Simulation summary

## In3TaS4 (indium tantalum sulfide) (I-43m)
HSE06 results
remark: doubtful
harmonic average of the effective mass of holes over crystal directions: 1.686 mₑ

## Ta4NbW5 (P4/mmm)
r2SCAN results
lowest q = 0 optical phonon frequency ν_opt (minus sign if imaginary): 38.62 1/cm

## BeAg2TiS4 (I-42m)
PET-OMAD-S (machine-learned potential) results
remark: without LO-TO splitting
highest-frequency Γ mode without LO–TO splitting: 481 1/cm

## WVC2 (tungsten vanadium carbide) (P31m)
HSE06 results
formation enthalpy: 0.0 eV/atom

## Al2Cu2S2TeSe (Cm), in the Sc2Cu2S2TeSe lattice
PBEsol results
remark: without LO-TO splitting
highest-frequency Γ mode without LO–TO splitting: 371 1/cm

## VCuZn6 intermetallic (P4/mmm)
HSE06 results
calculated band gap: 0.0 eV

## NaGaGeO4 (I-4)
PBEsol results
incompressibility: 48 GPa

## AuYTe2 (R3m)
r2SCAN+rVV10 results
density of states N(E) averaged over approximately EF ± 0.2 eV: 0.463 states/eV per atom
average Fermi velocity: 1.466 10⁵ m/s